Calculated properties

## SrCa2Zn2Si2 (space group R-3m, no. 166)
GGA-PBEsol results
lowest optical phonon at the zone centre (negative if imaginary): 60.38 cm⁻¹